Calculated properties

Q: What does r2SCAN meta-GGA give for neutral v$_{\mathrm{P}}$ in tetragonal CuPN$_{2}$ [I$\bar{4}$2d, #122] (μ_P at the P-rich limit)?
A: The unrelaxed formation energy is 8.80 eV and the change of net moment is 5 μB.

Task: estimate the HSE06 hybrid DFT result for the (100) surface of tarapacaite (potassium chromate) (outermost layer KO, subsurface K, from the bulk band edges).
Answer: electron affinity 2.15 eV